Task: estimate the HSE06 on r2SCAN geometries result for a Zn atom (neighbours O at 1.98, 1.98, 2.01 and 2.09 Å; nearest metal Zn at 2.80 Å; 4.44 Å from the defect) at interstitial H (charge 0; as H on metal; nearest metals Zn at 1.7 Å, In at 2.2 Å, Zn at 2.5 Å, Ga at 2.8 Å and In at 3.1 Å) in reduced-density amorphous InGaZnO₄ (ρ = 5.24 g cm⁻³) (remark: a learned potential made the glass; the structure isn't a minimum in HSE06; the isotropic part lacks core polarization; this form is never the stable one in HSE06).
Answer: contact hyperfine coupling to the Zn-67 nucleus -4.0 MHz, ⁶⁷Zn hyperfine tensor eigenvalue closest to zero -1.4 MHz, intermediate-magnitude principal value of the ⁶⁷Zn hyperfine tensor -5.1 MHz and principal ⁶⁷Zn hyperfine coupling constant of largest magnitude -5.6 MHz